{"compound": "otherwise H-covered Si(001)-2×1, with one As atom in the nearest like top site that isn't bonded to the site", "system": "reaction Cl* + H* → HCl(g) (recombinative desorption) at the two atoms of one dimer (Si-Cl and Si-H), no H on As, 2.36 nm² cell", "method": "transition-state theory on rev-vdW-DF2//r²SCAN+rVV10", "remark": "r2SCAN+rVV10 missed its lab check on barriers; the products lie above the transition state; the saddle may be that of another motion", "log10 of the rate constant of crossing the barrier in s⁻¹ (400 °C)": -4.4, "log10 of the rate constant of crossing the barrier in s⁻¹ (600 °C)": 0.0, "log10 of the rate constant of crossing the barrier in s⁻¹ (800 °C)": 2.8, "log10 of the rate constant of crossing the barrier in s⁻¹ (1000 °C)": 4.7}
{"compound": "hydroxylated (0001) surface of α-Al2O3 with a bridging OH density of 15.3 nm⁻²", "system": "reaction Ru(dmbd)(CO)3 → Ru(dmbd)(CO)2* + CO (neutral ligand's displacement; dmbd = 2,3-dimethylbutadiene), 1.37 nm² cell", "method": "transition-state theory on HSE06-D3(BJ)//r²SCAN+rVV10", "remark": "not checked against measurements", "log10 of the rate constant of crossing the barrier in s⁻¹ (from the adsorbed state, 100 °C)": -9.0, "log10 of the rate constant of crossing the barrier in s⁻¹ (from the adsorbed state, 200 °C)": -4.1, "log10 of the rate constant of crossing the barrier in s⁻¹ (from the adsorbed state, 300 °C)": -0.9, "log10 of the rate constant of crossing the barrier in s⁻¹ (from the adsorbed state, 400 °C)": 1.3}
{"compound": "α-cristobalite SiO2(101) with 4.9 Q3 silanols (single Si-OH) per nm²", "system": "reaction O-SiMe2(NMe2)* + N2H4 → O-SiMe2(NHNH2)* + HNMe2 (co-reactant's ligand exchange; following O-H* + SiMe2(NMe2)2 → O-SiMe2(NMe2)* + HNMe2; the grafted Si is bonded to one O of the surface), 1.63 nm² cell", "method": "transition-state theory on RPBE//r²SCAN+rVV10", "remark": "r2SCAN+rVV10 missed its lab check on barriers; a higher saddle may lie on the way", "log10 of the rate constant of crossing the barrier in s⁻¹ (from the adsorbed state, 100 °C)": -7.6, "log10 of the rate constant of crossing the barrier in s⁻¹ (from the adsorbed state, 200 °C)": -3.4, "log10 of the rate constant of crossing the barrier in s⁻¹ (from the adsorbed state, 300 °C)": -0.7, "log10 of the rate constant of crossing the barrier in s⁻¹ (from the adsorbed state, 400 °C)": 1.2}
{"compound": "Ir(111) + 3.9 O nm⁻² (terrace)", "system": "etch step *IrO2 + *O → IrO3(g) (the Ir is an adatom, and takes O from the terrace), 1.02 nm² cell", "method": "transition-state theory on rev-vdW-DF2//r²SCAN+rVV10", "remark": "not checked against measurements; a higher saddle may lie on the way; its electronic state is in doubt; the products lie above the transition state", "log10 of the rate constant of crossing the barrier in s⁻¹ (25 °C)": -4.2, "log10 of the rate constant of crossing the barrier in s⁻¹ (250 °C)": 3.2, "log10 of the rate constant of crossing the barrier in s⁻¹ (600 °C)": 7.1}
{"compound": "clean GaN(000-1) with a 2×2 Ga-adatom reconstruction", "system": "reaction NH3(g) → NH2* + H* (dissociative adsorption; NH2 goes to the Ga adatom and H to the N rest atom) at an adatom and the nearest rest atom (bare Ga and bare N), 1.05 nm² cell", "method": "transition-state theory on RPBE//r²SCAN+rVV10", "remark": "r2SCAN+rVV10 missed its lab check on barriers", "log10 of the rate constant of crossing the barrier in s⁻¹ (from the adsorbed state, 700 °C)": 11.7, "log10 of the rate constant of crossing the barrier in s⁻¹ (from the adsorbed state, 900 °C)": 11.8, "log10 of the rate constant of crossing the barrier in s⁻¹ (from the adsorbed state, 1100 °C)": 11.9}
{"compound": "β-Si3N4(0001) with 6.0 NH2 and 6.0 NH per nm²", "system": "reaction N-SiH3* + NH3 + NH3 → N-SiH2(NH2)* + H2 + NH3 (co-reactant's ligand exchange; following N-H* + SiH3(NiPr2) → N-SiH3* + HNiPr2; the grafted Si is bonded to one NH of the surface), 1.50 nm² cell", "method": "transition-state theory on ωB97M-V//r²SCAN+rVV10", "remark": "r2SCAN+rVV10 missed its lab check on barriers", "log10 of the rate constant of crossing the barrier in s⁻¹ (from the adsorbed state, 100 °C)": -7.9, "log10 of the rate constant of crossing the barrier in s⁻¹ (from the adsorbed state, 200 °C)": -4.4, "log10 of the rate constant of crossing the barrier in s⁻¹ (from the adsorbed state, 300 °C)": -2.1, "log10 of the rate constant of crossing the barrier in s⁻¹ (from the adsorbed state, 400 °C)": -0.5}
{"compound": "Nb(110) + 0.8 Cl nm⁻² (terrace)", "system": "etch step *NbO + *Cl → NbOCl(g) (the Nb is an adatom, and takes Cl from the terrace), 1.23 nm² cell", "method": "transition-state theory on RPBE//r²SCAN+rVV10", "remark": "not checked against measurements; its electronic state is in doubt; the products lie above the transition state; the saddle may be that of another motion", "log10 of the rate constant of crossing the barrier in s⁻¹ (25 °C)": 6.6, "log10 of the rate constant of crossing the barrier in s⁻¹ (250 °C)": 9.2, "log10 of the rate constant of crossing the barrier in s⁻¹ (600 °C)": 10.6}
{"compound": "2×1-reconstructed Ge(100) with OH and H sharing each dimer and no alternation of the OH side along the row", "system": "reaction O-H* + SiH3(NiPr2) → O-SiH3* + HNiPr2 (first ligand exchange), 1.28 nm² cell", "method": "transition-state theory on ωB97M-V//r²SCAN+rVV10", "remark": "r2SCAN+rVV10 missed its lab check on barriers; a higher saddle may lie on the way", "log10 of the rate constant of crossing the barrier in s⁻¹ (from the adsorbed state, 100 °C)": 3.8, "log10 of the rate constant of crossing the barrier in s⁻¹ (from the adsorbed state, 200 °C)": 5.5, "log10 of the rate constant of crossing the barrier in s⁻¹ (from the adsorbed state, 300 °C)": 6.7, "log10 of the rate constant of crossing the barrier in s⁻¹ (from the adsorbed state, 400 °C)": 7.4}
{"compound": "hydroxylated monoclinic HfO2(-111) surface with terminal and bridging OH densities of 2.3 and 2.3 nm⁻², respectively", "system": "reaction O-H* + GaEt3 → O-GaEt2* + C2H6 (first ligand exchange), 1.31 nm² cell", "method": "transition-state theory on HSE06-D3(BJ)//r²SCAN+rVV10", "remark": "r2SCAN+rVV10 missed its lab check on barriers; a higher saddle may lie on the way; other bonds change too", "log10 of the rate constant of crossing the barrier in s⁻¹ (from the adsorbed state, 100 °C)": 3.0, "log10 of the rate constant of crossing the barrier in s⁻¹ (from the adsorbed state, 200 °C)": 5.0, "log10 of the rate constant of crossing the barrier in s⁻¹ (from the adsorbed state, 300 °C)": 6.4, "log10 of the rate constant of crossing the barrier in s⁻¹ (from the adsorbed state, 400 °C)": 7.3}
{"compound": "bare Ru(0001)", "system": "reaction SiCl4 → SiCl3* + Cl* (dissociative adsorption), 1.01 nm² cell", "method": "transition-state theory on rev-vdW-DF2//r²SCAN+rVV10", "remark": "r2SCAN+rVV10 missed its lab check on barriers", "log10 of the rate constant of crossing the barrier in s⁻¹ (from the adsorbed state, 400 °C)": 11.0}
{"compound": "Si(110) with a single hydrogen atom chemisorbed on each first-layer silicon atom", "system": "etch step (*Si)(*SiH)2SiH + H2O(g) + H2O(g) → (*Si)(*SiH)SiH(OH) + *SiH2 + H2O(g) (H2O breaking the Si-Si chain bond, with a second H2O as the proton's relay), 1.25 nm² cell", "method": "transition-state theory on r²SCAN+rVV10", "remark": "this method missed its lab check on barriers; a lower path may exist", "log10 of the rate constant of crossing the barrier in s⁻¹ (from the adsorbed state, 25 °C)": -21.4, "log10 of the rate constant of crossing the barrier in s⁻¹ (from the adsorbed state, 250 °C)": -8.5, "log10 of the rate constant of crossing the barrier in s⁻¹ (from the adsorbed state, 600 °C)": -1.7}
{"compound": "InN(11-20) surface without adsorbates", "system": "reaction Ge (adatom) + In (top layer) → Ge (top layer) + In (adatom) (an adatom's exchange into the top layer), 1.40 nm² cell", "method": "transition-state theory on HSE06-D3(BJ)//r²SCAN+rVV10", "remark": "not checked against measurements", "log10 of the rate constant of crossing the barrier in s⁻¹ (400 °C)": 7.0, "log10 of the rate constant of crossing the barrier in s⁻¹ (550 °C)": 8.0, "log10 of the rate constant of crossing the barrier in s⁻¹ (700 °C)": 8.8}